Computed values

tetragonal Au$_3$RhLa$_2$Ge$_4$ [#115] by DFT-r2SCAN -> resistivity times mean free path along worst axis 24.9 ×10⁻¹⁶ Ω m²
trigonal IrGe$_4$ [#152] by DFT-r2SCAN -> resistivity times mean free path along worst axis 74.8 ×10⁻¹⁶ Ω m²
tetragonal SnYLa$_2$N [#123] by r2SCAN+rVV10 -> resistivity times mean free path along worst axis 15.2 ×10⁻¹⁶ Ω m²
tetragonal GaY$_5$S$_4$ [#87] by DFT-r2SCAN -> resistivity times mean free path along worst axis 25.3 ×10⁻¹⁶ Ω m²
TiCo4Ga3 [I4/mmm] by DFT-r2SCAN -> resistivity times mean free path along worst axis 236 ×10⁻¹⁶ Ω m²
tetragonal Pt$_4$CrSr$_2$Ge$_3$ [#115] by DFT-r2SCAN -> resistivity times mean free path along worst axis 272 ×10⁻¹⁶ Ω m²
monoclinic BiPt$_2$BaSb [#11] by r2SCAN+rVV10 -> resistivity times mean free path along worst axis 43.5 ×10⁻¹⁶ Ω m²
monoclinic AuPt$_2$La$_6$N [#14] by DFT-r2SCAN -> resistivity times mean free path along worst axis 38.9 ×10⁻¹⁶ Ω m², spin polarisation of current 3 %